{"compound": "SiO2 layer on Si0.75Ge0.25(001) strained to match silicon in-plane", "system": "Si dangling bond (backed by two Si and one Ge, a model of the Pb1 centre) near the interface, 1.0 Å into the Si0.75Ge0.25 from interface 1, total charge -1, reaction: Si-H + H in a bond of the channel → bare Si + H2", "method": "HISS", "remark": "one path at one site in one model; the bonds that change differ from those named; the same calculation in HSE06 missed its lab check", "energy of the transition state relative to the neutral dangling bond alone, H2 in the gas and an electron at the conduction edge of Si0.75Ge0.25 [eV]": 1.33}